DFT results

Sr2N2F (space group C2/c); HSE; formation energy -1.47 eV/atom